Computed values

| Formula | Space group | Case | Theory | Remark | E_surf [J/m^2] |
|---|---|---|---|---|---|
| cubic potassium hexafluoromolybdate(III) | Fm-3m | (100) slab | r²SCAN+U | perhaps lowered by a distortion | 0.47 |
| tetragonal TiSc4N5(001) | I4/m | - | PBEsol | - | 1.34 |
| tetragonal Al5Ti2Sc(101) | I4/mmm | - | r²SCAN | - | 1.71 |
| monoclinic Sn2InLiSe6(11-1) | Cc | - | r²SCAN | perhaps lowered by a distortion | 0.26 |